DFT results

PET-OMat-S (machine-learned potential) predicts that Pb substituting for Ga (site 1 of 3) in InGa3N4 (space group P3m1) (1 in 12) has a substitution energy of 3.21 eV.

DFT-PBEsol gives a (11-20) film of LaGa2 (about 8 Å thick, with Cu for the outermost Ga) a work function of 3.33 eV.

DFT-PBE predicts that Sn2GeSi5 (space group Cm) has a lattice constant a of 7.081 Å, a lattice constant b of 4.094 Å, a lattice constant c of 13.66 Å, a density of 3.836 g/cm³, a mean distance to the nearest neighbour of 2.451 Å and a mean distance from Ge to its 4 nearest neighbours of 2.541 Å.

HSE06@PBE predicts that a freestanding sheet of Cd<sub>2</sub>MgZnCl<sub>8</sub> has an electron affinity of 3.51 eV.